Computed values

crystal	system	method	IP [eV]
InS	sheet, +1.2% uniaxial strain along a shortest lattice vector	AM05	6.28